DFT results

SrCdCu4O6 (space group No. 25), under biaxial strain of +2.4% in the (001) plane / r²SCAN+D3(BJ) / density of states within about 0.4 eV of the Fermi level 0.299 states/eV per atom / energy relative to the unstrained cell 10.79 meV/atom / mean in-plane stress, positive in tension 5.978 GPa
Ta3NbHf2C6 (space group No. 156), at the lattice parameters of Ta3NbTi2C6 / PBEsol / density of states within about 0.4 eV of the Fermi level 0.275 states/eV per atom
Nb3WS8 (space group C2/m) / HSE06+D3(BJ) / density of states within about 0.4 eV of the Fermi level 0.389 states/eV per atom
Y4Rh4PbSi3 (space group No. 107) / PBEsol / density of states within about 0.4 eV of the Fermi level 0.694 states/eV per atom